## AlNbO4 in P21/c
AM05 results
volume per atom: 10.5 Å³/atom

## BrCl3Fr6H2 in Cm, -3% biaxial strain in the (100) plane
PET-MAD-S 1.6 (machine-learned potential) results
E(ε) − E(0): 4.306 meV/atom
mean in-plane stress σ∥ (positive = tensile): -0.551 GPa